r2SCAN+SOC gives a (010) slab of Ba2Pt2In (C2/c) (12.4 Å film) a DOS within ~0.2 eV of E_F of 0.508 states/eV per atom.
GGA-PBEsol gives the (110) surface of TaNb4Mo5 (P4/mmm) (4.5 Å film) a DOS within ~0.2 eV of E_F of 1.434 states/eV per atom.